First-principles data

At the r²SCAN level, monoclinic Cu3Ir8Li4Sb4Sc3Sn6Zr7(201) surface in P2 (remark: may be polar) shows a surface formation energy of 1.55 J m⁻².
At the r²SCAN+rVV10 level, tetragonal Bi8Cu5La6Li in I-4 shows a net spin moment of 0.00 μB/atom.